Formula & Symmetry & Case & Functional & Result \\
\hline
RbLiBa$_2$Hg$_2$Se$_2$S$_2$F$_2$ & #12 & - & r2SCAN+rVV10 & ρ 5.85 g/cm³; energy relative to competing phases 44 meV atom⁻¹; cohesive energy E$_c$ 3.75 eV atom⁻¹ \\
GdIn$_6$GaSe$_{20}$ & #3 & - & r2SCAN+rVV10 & ρ 5.21 g/cm³; energy relative to competing phases 84 meV atom⁻¹; cohesive energy E$_c$ 3.30 eV atom⁻¹ \\
CaRh$_4$As$_2$ & #136 & - & r2SCAN & ρ 8.80 g/cm³; energy relative to competing phases 35 meV atom⁻¹; cohesive energy E$_c$ 4.91 eV atom⁻¹; electronic DOS g(E$_F$) 0.51 per eV per atom \\
Co2GeAs3 & P21 & - & r2SCAN & ρ 7.55 g/cm³; energy relative to competing phases 23 meV atom⁻¹; cohesive energy E$_c$ 3.86 eV atom⁻¹; electronic DOS g(E$_F$) 0.04 per eV per atom \\
Zr$_2$Ni$_2$H$_5$ & #38 & - & r2SCAN & ρ 6.53 g/cm³; energy relative to competing phases 30 meV atom⁻¹; cohesive energy E$_c$ 4.07 eV atom⁻¹; electronic DOS g(E$_F$) 0.32 per eV per atom \\
Zr2SiN4 & Fd-3m & - & r2SCAN & ρ 5.36 g/cm³; cohesive energy E$_c$ 6.35 eV atom⁻¹; electronic DOS g(E$_F$) 0.157 per eV per atom \\
GaAlTe2 & P-6m2 & - & optB86b-vdW & ρ 4.72 g/cm³; energy relative to competing phases 15 meV atom⁻¹ \\
Cs$_4$NaGeWO$_3$F$_9$ & #160 & - & r2SCAN & ρ 4.99 g/cm³; cohesive energy E$_c$ 4.55 eV atom⁻¹ \\
PdPtBi$_2$ & #164 & - & r2SCAN & ρ 13.08 g/cm³; energy relative to competing phases -7 meV atom⁻¹; cohesive energy E$_c$ 3.88 eV atom⁻¹; electronic DOS g(E$_F$) 0.51 per eV per atom \\
Sr4CuSbTe3 & P63/mmc & - & r2SCAN+rVV10 & ρ 5.14 g/cm³; energy relative to competing phases 12 meV atom⁻¹; cohesive energy E$_c$ 4.09 eV atom⁻¹ \\
Li$_8$PbHg$_4$Sn$_3$Te$_{16}$ & #6 & - & r2SCAN+rVV10 & ρ 5.51 g/cm³; energy relative to competing phases 39 meV atom⁻¹; cohesive energy E$_c$ 2.70 eV atom⁻¹ \\
Ag$_2$BeSnS$_4$ & #82 & - & r2SCAN & ρ 4.61 g/cm³; energy relative to competing phases 2 meV atom⁻¹; cohesive energy E$_c$ 3.61 eV atom⁻¹ \\
PrO(NO$_3$) & #190 & - & r2SCAN & ρ 4.82 g/cm³; energy relative to competing phases 42 meV atom⁻¹ \\
Hg$_2$Zn$_2$Ti$_9$N$_8$ & #166 & no spin & r2SCAN & ρ 7.37 g/cm³; cohesive energy E$_c$ 5.51 eV atom⁻¹; electronic DOS g(E$_F$) 0.461 per eV per atom \\
MgInF$_5$ & #15 & - & r2SCAN & ρ 4.25 g/cm³; energy relative to competing phases 21 meV atom⁻¹; cohesive energy E$_c$ 4.44 eV atom⁻¹ \\
MnFe$_2$Co & #139 & - & r2SCAN & ρ 7.98 g/cm³; energy relative to competing phases 195 meV atom⁻¹; cohesive energy E$_c$ 4.28 eV atom⁻¹; electronic DOS g(E$_F$) 0.53 per eV per atom \\